A lattice In atom given an initial recoil energy in InGaAs₂ (CuAu-ordered zinc blende, PKA bonded to 4 As, 144-atom supercell, 0 K, recoil ≈3° off [111], 2° from the nearest bond direction, impact parameter 0.1 Å to the As atom 2.6 Å ahead, single trajectory at E_PKA = 10.9 eV) was studied in r2SCAN molecular dynamics, where its distance of the struck atom from its site (at 834.62 fs) equals 0.52 Å.

Within r2SCAN molecular dynamics, a lattice Se atom given an initial recoil energy in WSe₂ (2H stacking, CN = 3 (W), 150-atom cell, 0 K, cell parameters from r2SCAN+rVV10, launched in the [-1 0.04 0.96 0.42] direction, 4° off the nearest bond, miss distance 0.2 Å from the W atom 2.5 Å in front, one MD trajectory, 35.7 eV PKA) is found to have a distance of the struck atom from its site (at 60.85 fs) of 0.64 Å, a distance of the struck atom from its site (at 94.2 fs) of 1.67 Å, a distance of the struck atom from its site (at 138.57 fs) of 2.42 Å, a distance of the struck atom from its site (at 208.58 fs) of 2.00 Å, a distance of the struck atom from its site (at 309.62 fs) of 0.36 Å and a distance of the struck atom from its site (at 465.83 fs) of 0.60 Å.